{"formula": "Zn₂AgPt₂", "case": "(100) film, ca. 7 Å thick, in the ordered crystal's own setting, outermost Pt sites occupied by Pd", "xc": "DFT (PBEsol)", "workfunction [eV]": 4.5}
{"formula": "(0 0 1)-oriented BiTeS surface", "sg": "#12", "case": "thickness t = 16.9 Å", "xc": "r2SCAN meta-GGA", "E_vac − E_CBM [eV]": 4.1}
{"formula": "Al₃Co₂Ti₃", "sg": "#189", "case": "neutral titanium-on-aluminum antisite (Ti_Al), 24 atoms/cell", "xc": "HISS", "D(E) averaged from about 0.4 eV below to about 0.4 eV above E_F [states/eV per atom]": 0.371}
{"formula": "(1 0 0)-oriented SnIn₂Ti₅ surface", "sg": "#139", "case": "thickness t = 4.1 Å", "xc": "HISS", "calculated band gap [eV]": 0.0}
{"formula": "Ga2Al3PAs4", "sg": "R3m", "case": "neutral As-on-P antisite, 70-atom cell, from the pure elements", "xc": "HSE06 hybrid DFT", "formation energy [eV]": 0.1}
{"formula": "In₅AgS₄Se₄", "sg": "#111", "case": "neutral indium vacancy (V_In) (next to 4 S), 28 atoms/cell", "xc": "HLE16", "remark": "doubtful: the moment doesn't fit the electron count, so bands are partly filled on this k-mesh", "cell spin magnetic moment [μB]": 0.665, "largest on-site spin moment [μB]": 0.197}
{"formula": "(0001)-oriented Ni₂IrSc₄ surface", "sg": "#166", "case": "thickness t = 21.5 Å", "xc": "mBEEF", "workfunction [eV]": 2.7}
{"formula": "Be2SnSiSbAs3", "sg": "P1", "xc": "HSE06 hybrid DFT", "heat of formation [eV/atom]": -0.2}
{"formula": "LaScV2O8", "sg": "I-4m2", "xc": "r2SCAN meta-GGA", "remark": "doubtful", "orientationally averaged effective hole mass (harmonic average) [m_0]": 1.477}
{"formula": "MgY2Te4", "sg": "C2/m", "case": "(110) surface, 12.2 Å film", "xc": "DFT (PBEsol)", "IP [eV]": 5.2}
{"formula": "Ga₃ZnPt₄Y₂", "sg": "#21", "case": "substitutional indium on the gallium site (In_Ga) (8-fold site), 1 out of 9", "xc": "SG4", "D(E) averaged from about 0.4 eV below to about 0.4 eV above E_F [states/eV per atom]": 0.457}
{"formula": "ZnBeS₂", "sg": "#26", "xc": "mTASK", "orientationally averaged effective hole mass (harmonic average) [m_0]": 0.656}
{"formula": "Zr₄O", "sg": "#148", "xc": "HSE06 hybrid DFT", "D(E) averaged from about 0.4 eV below to about 0.4 eV above E_F [states/eV per atom]": 0.400}
{"formula": "In₃AgAu₆", "sg": "#11", "xc": "PET-OMAD-S (machine-learned potential)", "average volume per atom [Å^3/atom]": 19}
{"formula": "(1 1 0)-oriented Rb₂TeO₂F₄ surface", "sg": "#12", "case": "thickness t = 15.6 Å", "xc": "DFT (PBEsol)", "IP [eV]": 5.8}
{"formula": "Pd₃CaSr₂Sb₄", "sg": "#115", "case": "neutral antimony vacancy (V_Sb) (site 2 of 3), 30 atoms/cell", "xc": "DFT (PBEsol)", "D(E) averaged from about 0.4 eV below to about 0.4 eV above E_F [states/eV per atom]": 0.420}
{"formula": "Ni₂Si₃", "sg": "#194", "case": "neutral nickel vacancy (V_Ni), 40 atoms/cell", "xc": "HSE06 hybrid DFT", "D(E) averaged from about 0.4 eV below to about 0.4 eV above E_F [states/eV per atom]": 0.221}
{"formula": "Pd₃Rh₂", "case": "(0001) film, ~11 Å thick ({111} of the parent cubic lattice), outermost Rh replaced by Ru", "xc": "PBEsol+SOC", "workfunction [eV]": 5.4}
{"formula": "(0 0 1)-oriented TaHfSi surface", "sg": "#139", "case": "thickness t = 7.2 Å", "xc": "HSEsol", "workfunction [eV]": 3.3}
{"formula": "Co₂RhMgC", "sg": "#47", "case": "substitutional aluminum on the magnesium site (Al_Mg), 1 out of 6", "xc": "HISS", "remark": "doubtful: the cells may be in different spin or electronic states, so their differences needn't come from the stated change", "D(E) averaged from about 0.4 eV below to about 0.4 eV above E_F [states/eV per atom]": 0.243, "degree of spin polarisation around E_F [%]": 6.15, "cell spin magnetic moment [μB]": 18.85, "largest on-site spin moment [μB]": 1.800}
{"formula": "Cu2Ge3O8", "sg": "C2/m", "case": "(100) surface, 9.6 Å film", "xc": "HLE16", "remark": "not the ground state", "largest on-site spin moment [μB]": 0.495}
{"formula": "Be3HgTe4", "sg": "P-43m", "xc": "LMBJ", "electron band mass [m_0]": 0.18}
{"formula": "Zn₂PdBa", "sg": "#160", "case": "substitutional gallium on the zinc site (Ga_Zn) (site 2 of 2), 1 out of 16", "xc": "r2SCAN meta-GGA", "D(E) averaged from about 0.4 eV below to about 0.4 eV above E_F [states/eV per atom]": 0.520}
{"formula": "HfZr5Al2N2", "sg": "Amm2", "xc": "HSE06 hybrid DFT", "calculated band gap [eV]": 0.0}
{"formula": "(0 0 1)-oriented IrGe₄ surface", "sg": "#68", "case": "thickness t = 11.4 Å", "xc": "optB88-vdW", "D(E) averaged from about 0.2 eV below to about 0.2 eV above E_F [states/eV per atom]": 0.447}
{"formula": "TaNbMo2", "sg": "P4/mmm", "xc": "DFT-LDA", "D(E) averaged from about 0.4 eV below to about 0.4 eV above E_F [states/eV per atom]": 0.658}
{"formula": "(0001)-oriented In₂Pd₂Sc surface", "sg": "#164", "case": "thickness t = 10.9 Å", "xc": "DFT (PBEsol)", "workfunction [eV]": 4.0}
{"formula": "K2CdSnS4", "sg": "I-4", "case": "(100) surface, 10.9 Å film", "xc": "DFT (PBEsol)", "IP [eV]": 5.8}
{"formula": "YSc4InN6", "sg": "Pm", "xc": "r²SCAN+rVV10", "calculated maximum gap around the Fermi energy [eV]": 0.911, "calculated HOMO-LUMO gap [eV]": 0.911}
{"formula": "Nb3Te2", "sg": "I4/mmm", "case": "I substituting for Te, 1 in 10", "xc": "DFT-LDA", "D(E) averaged from about 0.4 eV below to about 0.4 eV above E_F [states/eV per atom]": 0.582}
{"formula": "(0 0 1)-oriented Au₃LaSr surface", "sg": "#63", "case": "thickness t = 4.6 Å", "xc": "HSE06 hybrid DFT", "calculated band gap [eV]": 0.0}
{"formula": "(0 1 0)-oriented Hg₄CdSSe₄ surface", "sg": "#44", "case": "thickness t = 4.3 Å", "xc": "r2SCAN meta-GGA", "surface energy γ [J/m^2]": 0.2}